tetragonal chromium palladium telluride CrPd6Te2 in I4mm, No. 107 | r²SCAN | shear modulus 32.7 GPa | Young's modulus 89.1 GPa | Poisson ratio 0.36 | density 9.51 g/cm³ | hydrostatic bulk modulus 108 GPa | universal anisotropy index 0.15